First-principles data

With r²SCAN, we obtain for a chlorine interstitial defect in cubic ordered In0.25Al0.75As (space group P-43m) (atomically ordered alloy) a Bader charge on Cl for defect charge state q = +1 of -0.74 e and a Bader charge on Cl for defect charge state q = -1 of -1.01 e.